Crystal; Space group; System; Theory; Remark; Result
ordered Cs₃Ta₀.₅Nb₀.₅Po₄; #215; -; HLE17; -; electron band mass 1.28 m0
ScLuSi; #139; -2% (001) biaxial strain; DFT-LDA; -; calculated electronic band gap 0.00 eV
cubic perovskite VCaO₃; -; -; optB88-vdW; doubtful; formation energy -3.08 eV atom⁻¹
Co₃PdPt₂; #156; -; HSE06 hybrid DFT; -; calculated electronic band gap 0.00 eV
K2PdHg2Cl8; C2/m; +3% biaxial strain in the (100) plane; HSE06 hybrid DFT; -; calculated electronic band gap 3.52 eV
Co₂Y₂O₅; #84; -; PET-OMat-S (machine-learned potential); -; "VRH shear modulus G 45.66 GPa; VRH-averaged elastic modulus E 120.2 GPa; stiffness matrix element C11 196.1 GPa; stiffness matrix element C12 83.32 GPa; stiffness matrix element C13 36.29 GPa; stiffness matrix element C33 280.3 GPa"
Ni₆Fe₅Mn; #65; -; DFT (PBEsol); -; frequency of the lowest Γ-point optical mode (negative values denote imaginary frequencies) 151.4 cm⁻¹
ordered In₀.₂₅Al₀.₇₅N; #6; +1% (001) biaxial strain; DFT (PBEsol); -; calculated electronic band gap 2.04 eV
Nb₂FeTeS₅; #8; -; HSE06 hybrid DFT; doubtful; spin polarisation in the vicinity of the Fermi level 23.39 %
HgCd₂SSe₂; #164; -; HSE06 hybrid DFT; -; N(E) within ~0.2 eV of EF 0.160 states/eV per atom
GaAgMgBa; #160; at 6 gigapascals; r2SCAN meta-GGA; -; average volume per atom 24.9 Å^3/atom
CsCN; Pmmn; -; DFT-LDA; doubtful; electron band mass 0.91 m0
Cr₂MoC; #63; under uniaxial strain of +0.75% in the [100] direction; DFT (PBEsol); -; calculated electronic band gap 0.00 eV
RuMn₄Hf₅; #123; -; DFT-LDA; doubtful; formation energy -0.27 eV atom⁻¹
Pt₇Co; #225; (111)-layered antiferromagnetic order; r2SCAN meta-GGA; doubtful; ΔE vs. the FM-initialized calculation 48.95 meV per Co atom
Co₅Fe; #65; -; EAM (force field); -; bulk modulus B0 167 GPa